compound  space group  case  theory  shift of the outer Sr atoms toward the vacuum, relative to the slab midplane [Å]  shift of the outer N atoms toward the vacuum, relative to the slab midplane [Å]  shift of the outer Co atoms toward the vacuum, relative to the slab midplane [Å]
Sr2CoN2  I4/mmm  (110) surface, ending in Sr2CoN2 over Sr2CoN2  r2SCAN  -0.04  -0.09  0.05